The (110) surface of chalcopyrite silver selenogallate (6.3 Å thick) was studied in DFT-PBEsol, where its ionization energy equals 5.76 eV. TiSi4C5 (R3m) was studied in DFT-PBE, where its cell parameter a equals 3.140 Å and its lattice constant c equals 38.76 Å. The (11-20) surface of MoP (P-6m2) (4.8 Å film) was studied in r2SCAN+rVV10, where its density of states within about 0.2 eV of the Fermi energy equals 0.351 states/eV per atom. Within LAK, ScNbSi (Fmmm) (remark: doubtful: it includes the strain energy of another functional's geometry) is found to have a formation energy per atom of -0.65 eV atom⁻¹. Experimentally, Mn3Ge (D0_22, I4/mmm) has a saturation moment per atom of 0.23 μB (298 K, composition Mn3.4Ge). cubic Heusler Mn3Ge (Fm-3m) was studied in PW91 (remark: doubtful), where its magnetic moment per atom equals 0.26 μB/atom. PtNi₂ (Immm) was studied in DFT-r2SCAN, where its density of states within about 0.2 eV of the Fermi energy equals 1.119 states/eV per atom, its mean magnitude of the group velocity on the Fermi surface equals 3.288 10⁵ m/s, its DOS spin polarization near EF equals -74.29 % and its maximum local spin moment equals 0.885 μ_B. Experimentally, SnO2 (P42/mnm) has an electron affinity of 4.45 eV. Within HSEsol, the (100) surface of rutile tin(IV) oxide (P4₂/mnm) (9.5 Å thick) is found to have an electron affinity of 6.28 eV. Within DFT-PBEsol, Cd₃ZnTeSSe₂ (Cm) is found to have a bulk modulus B0 of 52 GPa. Si₅C (C2/m) was studied in DFT-PBE, where its density of states within about 0.4 eV of the Fermi energy equals 0.106 states/eV per atom. Within PBE+rVV10L+U, V substituting for W in WMoSe3Te (P3m1) (1 in 4) is found to have a calculated widest band gap in the vicinity of the Fermi level of 0.401 eV and a calculated ε(lowest unoccupied) − ε(highest occupied) of 0.000 eV. Within DFT-PBE, the (112̄0) surface of ordered In₀.₂₅Al₀.₇₅N (P3m1) (4.8 Å thick) is found to have an ionization energy of 5.27 eV. The neutral Va_Se defect in a sheet of GeSc₂SeTe₃ (supercell of 28 atoms) was studied in DFT (LDA), where its calculated ε(lowest unoccupied) − ε(highest occupied) equals 0.000 eV.